cubic LiNbIrIn (F-43m) was studied in r2SCAN, where its net magnetic moment equals 0.0 μB per atom. Within r2SCAN, tetragonal Ca2EuSbN (P4/mmm) is found to have a volume of 24 Å³ per atom. Within r2SCAN, monoclinic BaSi5PN9 (Cm) is found to have a formation energy of -1.2 eV per atom. Within r2SCAN+U, monoclinic K2Ag4Cr3O12 (C2/m) is found to have a net magnetic moment of 0.0 μB per atom.